{"compound": "SnGeTe2", "space_group": "Cm", "method": "GGA-PBEsol", "E_f [eV atom⁻¹]": -0.19}
{"compound": "MgZr3Pt2PdIn2", "space_group": "Amm2, orthorhombic", "method": "HSE", "remark": "doubtful: it includes the strain energy of another functional's geometry", "E_f [eV atom⁻¹]": -0.89}